First-principles data

At the r2SCAN+rVV10 level, a free-standing (11-20) film of 4 cation layers cut from hexagonal (P-3m1) La2O3 (bare slab, Miller indices for a 3.9 × 3.9 × 6.1 Å cell) (remark: not checked against measurements) shows a mean cation Bader charge Q$_{B}$ in cation layer 1 from the surface, averaged over the upper and lower faces of 2.03 e and a mean cation Bader charge Q$_{B}$ in cation layer 2 from the surface, averaged over the upper and lower faces of 2.09 e.

At the HSE06-D3(BJ)//r2SCAN+rVV10 level, the reaction Mo(NMe2)3* + H2 → MoH(NMe2)2* + HNMe2 on a-Al$_{2}$O$_{3}$ (7.2 OH/nm²) after the reaction O-H* + Mo(NMe2)4 → O-Mo(NMe2)3* + HNMe2 (1.11 nm² surface unit cell) (remark: not checked against measurements; a spin crossing wasn't calculated; a structure isn't fully relaxed; one patch of a glass that a learned potential made; the path was followed in a higher electronic state; the precursor's own reaction is doubtful; the slab has a lower form) shows an apparent activation energy relative to the separated reactants of 0.65 eV and a highest barrier measured from an on-path minimum of 0.56 eV.

According to r2SCAN+rVV10, the reaction As-Se + H2O → As-OH + H-Se of one molecule with one As-Se bond in amorphous As2Se3 (lowest found in a search over such bonds) (remark: barely checked against measurements; a learned potential made the glass; probably about 0.2 eV too low, to judge by coupled cluster on molecules; the molecule may have easier ways to react; includes a lasting rearrangement of the glass) has a transition state energy E$_{TS}$ (referenced to the free gas and pristine glass) of 0.48 eV.

According to ωB97M-V//r2SCAN+rVV10, the reaction Hf(CH3CN)* + 4 Cl* → Hf vacancy + HfCl4(CH3CN)(g) at a top Hf atom (originally bonded to 4 O and 3 Cl) on Cl-covered monoclinic HfO$_{2}$($\bar{1}$11), 9.2 Cl atoms/nm² (surface unit cell of 1.31 nm²) (remark: not checked against measurements; includes the strain of a crowded layer; may include a rearrangement of the surface) has an energy required for desorption of the etch product of 2.20 eV.